First-principles data

Crystal; Case; Method; Remark; Result
α-cristobalite SiO2(101) with 4.9 F per nm²; ligand transfer F* + AlCl(CH3)2 → CH3* + AlFCl(CH3), which hands CH3 to a top Si atom (originally bonded to 3 O and 1 F), 1.63 nm² cell; RPBE//r2SCAN+rVV10; not checked against measurements; "adsorption energy before reaction (negative if bound) 0.16 eV; net reaction energy including product desorption, relative to the separated reactants -0.55 eV; ΔE_rxn (separated reactants → adsorbed products, before desorption) -0.46 eV; reaction energy of the product desorption step -0.09 eV"
H-terminated Si0.5Ge0.5(100)-(2×1) surface with one H per dimer atom; etch step H2O2(g) → H2O (near the surface, with no covalent bond to it) + O (on its neighbour Si and the site's own Ge), with the surface's Si-Ge (the named bond) parted (the first reaction of H2O2 near the Ge-Si dimer bond of (*Ge)2(*SiH)GeH), A = 1.22 nm² per surface cell; rev-vdW-DF2//r2SCAN+rVV10; "not checked against measurements; one random arrangement of the alloy"; "adsorption energy before reaction (negative if bound) -0.22 eV; reaction energy ΔEr from the isolated reactants to the product -4.50 eV"
H-covered Si(001)-2×1 with rebonded SB steps; "reaction SiH4(g) + H* → SiH3* + H2(g) (exchange with a surface group; the molecule's Si atom gives one of its own H atoms to the leaving group, and takes the surface's) at a surface Si atom that is rebonded to a step, 4.73 nm² cell"; RPBE//r2SCAN+rVV10; not checked against measurements; "adsorption energy before reaction (negative if bound) 0.13 eV; overall reaction energy, from separated reactants to separated products 0.01 eV; ΔE_rxn from the separated reactants to the adsorbed products, prior to desorption 0.02 eV; E_des (product) -0.02 eV"
OH-covered a-InGaZnO4 with 6.9 OH nm⁻²; "reaction O-Zr(NMe2)3* + H2O → O-Zr(NMe2)2(OH)* + HNMe2 (co-reactant's ligand exchange; following O-H* + Zr(NMe2)4 → O-Zr(NMe2)3* + HNMe2; the grafted Zr is bonded to one O and one OH of the surface), lateral cell area of 1.16 nm²"; RPBE//r2SCAN+rVV10; "not checked against measurements; one patch of a glass that a learned potential made"; "adsorption energy before reaction (negative if bound) -0.67 eV; overall reaction energy, from separated reactants to separated products -1.48 eV; ΔE_rxn from the separated reactants to the adsorbed products, prior to desorption -0.77 eV; E_des (product) -0.71 eV"
bare W(110); reaction SiMe3(NMe2) → SiMe3* + NMe2* (dissociative adsorption), 1.13 nm² cell; r2SCAN+rVV10; not checked against measurements; "adsorption energy before reaction (negative if bound) -1.38 eV; overall reaction energy, from the separated reactants to the product -2.57 eV"
clean GaN(10-10); "reaction In(CH3)3(g) → In(CH3)2* + CH3* (dissociative adsorption; In(CH3)2 goes to the N atom and CH3 to the Ga atom) at two bonded surface atoms (bare Ga and bare N), 1.32 nm² cell"; ωB97M-V//r2SCAN+rVV10; not checked against measurements; "adsorption energy before reaction (negative if bound) -1.87 eV; overall reaction energy, from the separated reactants to the product -2.71 eV"
unmodified (-111) face of monoclinic-phase ZrO2; "etch step *ZrF + HF(g) → *ZrF-F + H (on 1 O) (HF splitting its H-F bond; once the site has reacted with 1 HF), A = 1.33 nm² per surface cell"; ωB97M-V//r2SCAN+rVV10; not checked against measurements; "adsorption energy before reaction (negative if bound) -1.18 eV; reaction energy ΔEr from the isolated reactants to the product -1.51 eV"
hydrogen-terminated 4H-SiC(0001) surface; "reaction Al(CH3)3(g) + H* → Al(CH3)2* + CH4(g) (exchange with a surface group; the two bonds swap partners) at a surface Si atom, lateral cell area of 0.98 nm²"; r2SCAN+rVV10; not checked against measurements; "adsorption energy before reaction (negative if bound) -0.38 eV; overall reaction energy, from separated reactants to separated products -0.28 eV; ΔE_rxn from the separated reactants to the adsorbed products, prior to desorption -0.42 eV; E_des (product) 0.14 eV"
ZrF4 (β polymorph), (100) surface; "ligand transfer F* + AlCl(CH3)2 → Cl* + AlF(CH3)2, which hands Cl to a top Zr atom (originally bonded to 6 F; already with 1 Cl in place of as many F), A = 1.54 nm² per surface cell"; rev-vdW-DF2//r2SCAN+rVV10; not checked against measurements; "adsorption energy before reaction (negative if bound) -1.44 eV; net reaction energy including product desorption, relative to the separated reactants 0.45 eV; ΔE_rxn (separated reactants → adsorbed products, before desorption) -1.31 eV; reaction energy of the product desorption step 1.76 eV; ΔEr between separated reactants and separated products, surface in its lowest-lying structure found 0.33 eV"
H-terminated Si(001)-(2×1) apart from the reaction site, with one Ga atom in the nearest equivalent top-layer site not bonded to the reaction site; reaction SiHCl3(g) → SiHCl2* + Cl* (dissociative adsorption) at the two atoms of one dimer (bare Si and bare Si), no Ga–H bond, A = 2.36 nm²; r2SCAN+rVV10; not checked against measurements; "adsorption energy before reaction (negative if bound) -0.48 eV; overall reaction energy, from the separated reactants to the product -2.44 eV"
α-phase Al2O3(0001) surface after hydroxylation, with an areal density of bridging OH of 15.3 nm⁻²; "reaction O-H* + Ru(EtCp)(dmpd) → O-Ru(EtCp)* + Hdmpd (first ligand exchange; dmpd = 2,4-dimethylpentadienyl), lateral cell area of 1.37 nm²"; RPBE//r2SCAN+rVV10; not checked against measurements; "adsorption energy before reaction (negative if bound) 0.30 eV; overall reaction energy, from separated reactants to separated products 1.33 eV; ΔE_rxn from the separated reactants to the separated products, at the most favourable site found 1.09 eV; ΔE_rxn from the separated reactants to the adsorbed products, prior to desorption 3.14 eV"
fluorinated β-Ga2O3(010) with 11.6×10¹⁴ F/cm²; "ligand transfer F* + AlCl(CH3)2 → Cl* + AlF(CH3)2, which hands Cl to a top Ga atom (originally bonded to 3 F and 2 O; already with 1 Cl in place of as many F), A = 1.37 nm² per surface cell"; rev-vdW-DF2//r2SCAN+rVV10; "not checked against measurements; the surface is metastable, as it has a lower form"; adsorption energy before reaction (negative if bound) -1.77 eV
AlN(0001), with three F for every four top Al atoms; etch step *AlF2 + HCl(g) → *AlF2-Cl + H (on 1 N) (HCl splitting its H-Cl bond), A = 1.00 nm² per surface cell; RPBE//r2SCAN+rVV10; "not checked against measurements; the polar slab has an unscreened field"; adsorption energy before reaction (negative if bound) -0.56 eV
amorphous HfO2 with 6.7 F/nm²; ligand transfer F* + In(CH3)3 → CH3* + InF(CH3)2, which hands CH3 to a top Hf atom (originally bonded to 5 F and 1 O), A = 1.19 nm² per surface cell; rev-vdW-DF2//r2SCAN+rVV10; "not checked against measurements; one patch of a glass that a learned potential made; the surface is metastable, as it has a lower form"; "adsorption energy before reaction (negative if bound) -0.83 eV; ΔE_rxn (separated reactants → adsorbed products, before desorption) -0.27 eV; ΔEr between separated reactants and separated products, surface in its lowest-lying structure found 0.94 eV"
(0001)-oriented LaF3 surface; ligand transfer F* + SiHCl(CH3)2 → Cl* + SiHF(CH3)2, which hands Cl to a top La atom (originally bonded to 9 F), A = 1.33 nm² per surface cell; RPBE//r2SCAN+rVV10; not checked against measurements; "adsorption energy before reaction (negative if bound) 0.36 eV; net reaction energy including product desorption, relative to the separated reactants -0.18 eV; ΔE_rxn (separated reactants → adsorbed products, before desorption) 0.88 eV"
bare Pd(111); etch step CH3F(g) → CH3 (on 1 Pd) + F (on 3 Pd) (CH3F breaking its C-F bond), 1.05 nm² cell; rev-vdW-DF2//r2SCAN+rVV10; "not checked against measurements; its electronic state is in doubt"; "adsorption energy before reaction (negative if bound) -0.21 eV; reaction energy ΔEr from the isolated reactants to the product 0.02 eV"
bare hexagonal La2O3(0001); reaction MoO2Cl2 → MoO2Cl* + Cl* (dissociative adsorption), lateral cell area of 1.20 nm²; RPBE//r2SCAN+rVV10; not checked against measurements; "adsorption energy before reaction (negative if bound) -1.01 eV; overall reaction energy, from the separated reactants to the product -1.43 eV"
amorphous HfF4; ligand transfer F* + SiCl4 → Cl* + SiFCl3, which hands Cl to a top Hf atom (originally bonded to 6 F), A = 1.39 nm² per surface cell; HSE06-D3(BJ)//r2SCAN+rVV10; "not checked against measurements; one site of one small amorphous model"; "adsorption energy before reaction (negative if bound) -0.57 eV; net reaction energy including product desorption, relative to the separated reactants -0.33 eV; ΔE_rxn (separated reactants → adsorbed products, before desorption) -0.76 eV; reaction energy of the product desorption step 0.43 eV"
clean Si(001)-2×1 with a single Sn atom at the nearest non-bonded equivalent surface site; reaction SiH3CH3(g) → SiH2CH3* + H* (dissociative adsorption) at the two atoms of one dimer (bare Si and bare Si), lateral cell area of 2.36 nm²; RPBE//r2SCAN+rVV10; not checked against measurements; "adsorption energy before reaction (negative if bound) -0.05 eV; overall reaction energy, from the separated reactants to the product -1.60 eV"
Cl-covered Si0.75Ge0.25(001)-2×1, strained to the lattice of Si (−1.0%); "reaction GeH4(g) + Cl* → H* + GeH3Cl(g) (exchange with a surface group; the two bonds swap partners) at a surface Si atom, 2.36 nm² cell"; ωB97M-V//r2SCAN+rVV10; "not checked against measurements; one random arrangement of the alloy"; "adsorption energy before reaction (negative if bound) -0.14 eV; overall reaction energy, from separated reactants to separated products 0.24 eV; ΔE_rxn from the separated reactants to the adsorbed products, prior to desorption 0.03 eV; E_des (product) 0.20 eV"
β-phase Si3N4 (0001) surface functionalized with OH at 6.0 groups/nm² and NH at 6.0 groups/nm²; etch step (*N)2(*NH)SiF + HF(g) → (*N)2SiF2···*NH2 (HF adding across the Si-N back bond (to *NH), with a neighbouring group of the surface as the proton's relay), 1.50 nm² slab model; rev-vdW-DF2//r2SCAN+rVV10; "not checked against measurements; the surface is metastable, as it has a lower form"; "reactant adsorption energy (negative if bound) -0.52 eV; energy of the product state with respect to the non-interacting reactants 0.30 eV"